First-principles data

At the r²SCAN level, double perovskite InBa2SbO6 shows a theoretical EP at the smallest direct gap of 0.00 eV.